DFT results

## La2Mg6Ag (C2/m)
DFT (r2SCAN) results
incompressibility: 41 GPa

## LiMnO(AsO4) (P-1)
r2SCAN+U results
incompressibility: 102 GPa

## tetragonal NbSbZr (I4/mmm, tetragonal)
DFT (r2SCAN) results
incompressibility: 133 GPa

## NaCl-type NPa
DFT (r2SCAN) results
incompressibility: 234 GPa

## orthorhombic B<sub>4</sub>MoRh<sub>2</sub> (Immm, orthorhombic)
DFT (r2SCAN) results
incompressibility: 318 GPa

## orthorhombic Ag<sub>4</sub>Nd<sub>3</sub>Sn<sub>4</sub> (Immm, orthorhombic)
DFT (r2SCAN) results
incompressibility: 78 GPa

## rhombohedral LaMg<sub>3</sub>Rh<sub>8</sub> (R3m, rhombohedral)
DFT (r2SCAN) results
incompressibility: 155 GPa

## triclinic InMg<sub>2</sub>MoO<sub>6</sub> (P1, triclinic)
r2SCAN+U results
incompressibility: 163 GPa

## monoclinic Fe<sub>5</sub>Ga<sub>2</sub>Mn<sub>5</sub> (C2/m, monoclinic)
DFT (r2SCAN) results
incompressibility: 118 GPa

## triclinic FeGe<sub>4</sub>P<sub>4</sub> (P1, triclinic)
DFT (r2SCAN) results
incompressibility: 103 GPa

## LaCoSiN (P4/nmm)
DFT (r2SCAN) results
incompressibility: 157 GPa

## Mg3Ni4Sn2 (P-3m1)
DFT (r2SCAN) results
incompressibility: 109 GPa

## monoclinic FO<sub>4</sub>SeY (C2/m, monoclinic)
DFT (r2SCAN) results
incompressibility: 75 GPa

## triclinic C<sub>24</sub>H<sub>26</sub>N<sub>4</sub>Ni<sub>2</sub>O<sub>16</sub> (P-1, triclinic)
r2SCAN+rVV10 results
incompressibility: 20 GPa

## La2Rh4ZnGe3 (P-4m2)
DFT (r2SCAN) results
incompressibility: 137 GPa

## tetragonal CuSc<sub>2</sub>Ti (P4/mmm, tetragonal)
DFT (r2SCAN) results
incompressibility: 76 GPa

## tetragonal CuLaMnP<sub>2</sub> (I-4m2, tetragonal)
DFT (r2SCAN) results
incompressibility: 90 GPa

## triclinic AsF<sub>10</sub>Nb (P-1, triclinic)
r2SCAN+rVV10 results
incompressibility: 15 GPa

## hexagonal Al<sub>6</sub>Ga<sub>2</sub>Ni (P-62m, hexagonal)
DFT (r2SCAN) results
incompressibility: 88 GPa

## orthorhombic BeS<sub>2</sub>Zn (Pmc2<sub>1</sub>, orthorhombic)
DFT (r2SCAN) results
incompressibility: 87 GPa

## orthorhombic CoIrRuV (Pmmm, orthorhombic)
DFT (r2SCAN) results
incompressibility: 272 GPa

## cubic Al<sub>6</sub>Ca<sub>4</sub>O<sub>12</sub>S (I-43m, cubic)
DFT (r2SCAN) results
incompressibility: 95 GPa

## orthorhombic AgAu<sub>4</sub>V (Pmmm, orthorhombic)
DFT (r2SCAN) results
incompressibility: 135 GPa

## monoclinic Ga<sub>4</sub>Ge<sub>4</sub>La<sub>3</sub> (P2/m, monoclinic)
DFT (r2SCAN) results
incompressibility: 68 GPa